| Formula | System | Theory | Remark | Result |
|---|---|---|---|---|
| amorphous indium-gallium oxide (1:5 In:Ga) | Ga atom (bonded to 4 O; 2.27 Å from the defect) at interstitial H (charge -1; as H on metal; nearest metals Ga at 1.5 Å, Ga at 2.3 Å, Ga at 2.9 Å, Ga at 3.3 Å and In at 3.4 Å) | LAK on r²SCAN geometries | such values missed their lab check; a learned potential made the glass; usually not the lowest form at this charge | nuclear quadrupole coupling constant C_Q of ⁷¹Ga -19.9 MHz |
| amorphous Ga-Zn oxide (Ga:Zn = 5:1) | Ga atom (bonded to 4 O; to 5 O without the defect; 1.95 Å from the defect) at an O vacancy (charge +2; the missing O was bonded to 3 Ga and 1 Zn; nearest metals Ga at 1.9 Å, Ga at 2.3 Å, Zn at 2.5 Å, Ga at 2.8 Å and Ga at 3.0 Å) | r2SCAN | such values missed their lab check; a learned potential made the glass; includes a lasting rearrangement of the glass | nuclear quadrupole coupling constant C_Q of ⁷¹Ga 13.1 MHz; asymmetry parameter η of the electric field gradient tensor 0.49 |
| amorphous gallium-zinc oxide (1:1 Ga:Zn) | Ga atom (bonded to 4 O; 3.21 Å from the defect) at interstitial H (charge -1; as H on metal; nearest metals Zn at 1.6 Å, Zn at 1.7 Å, Ga at 3.2 Å, Ga at 3.2 Å and Ga at 3.5 Å) | r2SCAN | such values missed their lab check; a learned potential made the glass; usually not the lowest form at this charge; includes a lasting rearrangement of the glass | nuclear quadrupole coupling constant C_Q of ⁷¹Ga 13.9 MHz; asymmetry parameter η of the electric field gradient tensor 0.54 |
| Ga<sub>2</sub>O<sub>3</sub> with an amorphous structure | Ga atom (bonded to 4 O; 3.32 Å from the defect) at an O vacancy holding one H (charge -1; as H on metal; the missing O was bonded to 3 Ga; nearest metals Ga at 1.5 Å, Ga at 1.7 Å, Ga at 2.0 Å, Ga at 3.1 Å and Ga at 3.3 Å) | LAK on r²SCAN geometries | such values missed their lab check; a learned potential made the glass; metals trap two of the electrons | nuclear quadrupole coupling constant C_Q of ⁷¹Ga 14.9 MHz |
| amorphous phase of In-Ga-Zn-O with 2:3:1 cation stoichiometry | Ga atom (bonded to 4 O; 3.74 Å from the defect) at an O vacancy (charge +2; the missing O was bonded to 1 In and 2 Ga; nearest metals Ga at 2.0 Å, In at 2.0 Å, Ga at 3.0 Å, Ga at 3.1 Å and Ga at 3.5 Å) | HSE06 on r²SCAN geometries | such values missed their lab check; a learned potential made the glass | nuclear quadrupole coupling constant C_Q of ⁷¹Ga -19.6 MHz |
| InGaZnO<sub>4</sub> with an amorphous structure | Ga atom (bonded to 5 O; 2.67 Å from the defect) at interstitial H (charge -1; as a hydroxyl; nearest metals Ga at 2.6 Å, Ga at 2.7 Å, In at 2.9 Å, Ga at 3.0 Å and Ga at 3.4 Å) | r2SCAN | such values missed their lab check; a learned potential made the glass; metals trap two of the electrons, and in HSE06 such forms are almost never as stable as charge +1; includes a lasting rearrangement of the glass; the sign means little, as η is near 1 | nuclear quadrupole coupling constant C_Q of ⁷¹Ga -22.3 MHz; asymmetry parameter η of the electric field gradient tensor 0.91 |
| amorphous indium-gallium oxide (1:2 In:Ga) | Ga atom (bonded to 4 O; 2.86 Å from the defect) at an O vacancy (charge +2; the missing O was bonded to 3 In and 1 Ga; nearest metals Ga at 2.3 Å, In at 2.3 Å, In at 2.4 Å, In at 2.7 Å and Ga at 2.9 Å) | LAK on r²SCAN geometries | such values missed their lab check; a learned potential made the glass | nuclear quadrupole coupling constant C_Q of ⁷¹Ga 21.5 MHz |
| amorphous gallium-zinc oxide (2:1 Ga:Zn) | Ga atom (bonded to 5 O; 3.87 Å from the defect) at an O vacancy holding one H (charge -1; as H on metal; the missing O was bonded to 2 Ga and 1 Zn; nearest metals Ga at 1.6 Å, Zn at 1.8 Å, Ga at 3.1 Å, Zn at 3.4 Å and Ga at 3.5 Å) | LAK on r²SCAN geometries | such values missed their lab check; a learned potential made the glass; metals trap two of the electrons | nuclear quadrupole coupling constant C_Q of ⁷¹Ga -13.3 MHz |
| amorphous phase of In-Ga-Zn-O with 1:4:1 cation stoichiometry | Ga atom (bonded to 4 O; 3.38 Å from the defect) at an O vacancy holding two H (charge 0; as two H on metals; the missing O was bonded to 1 In, 1 Ga and 1 Zn; nearest metals Zn at 2.1 Å, Ga at 2.2 Å, In at 2.6 Å, Ga at 2.8 Å and Zn at 3.1 Å) | r2SCAN | such values missed their lab check; a learned potential made the glass | nuclear quadrupole coupling constant C_Q of ⁷¹Ga -15.7 MHz; asymmetry parameter η of the electric field gradient tensor 0.52 |
| amorphous phase of In-Ga-Zn-O with 3:1:1 cation stoichiometry | Ga atom (bonded to 5 O at 1.85 to 2.00 Å), quenched sample no. 7, free of defects | LAK on r²SCAN geometries | such values missed their lab check; a learned potential made the glass | nuclear quadrupole coupling constant C_Q of ⁷¹Ga -24.8 MHz |
| amorphous phase of In-Ga-Zn-O with 1:3:2 cation stoichiometry | Ga atom (bonded to 4 O; 3.70 Å from the defect) at an O vacancy (charge +2; the missing O was bonded to 1 In, 1 Ga and 2 Zn; nearest metals Ga at 1.9 Å, Zn at 2.3 Å, Zn at 2.3 Å, In at 2.8 Å and Zn at 3.4 Å) | HSE06 on r²SCAN geometries | such values missed their lab check; a learned potential made the glass | nuclear quadrupole coupling constant C_Q of ⁷¹Ga 24.3 MHz |
| amorphous phase of In-Ga-Zn-O with 1:2:1 cation stoichiometry | Ga atom (neighbours O at 1.90, 1.92, 1.99 and 2.01 Å; H at 1.63 Å; nearest metal Ga at 2.84 Å; 1.63 Å from the defect) at interstitial H (charge -1; as H on metal; nearest metals Ga at 1.6 Å, Ga at 1.8 Å, Ga at 2.8 Å, In at 3.0 Å and Ga at 3.2 Å) | HSE06 on r²SCAN geometries | such values missed their lab check; a learned potential made the glass; usually not the lowest form at this charge | nuclear quadrupole coupling constant C_Q of ⁷¹Ga 14.1 MHz; asymmetry parameter η of the electric field gradient tensor 0.20 |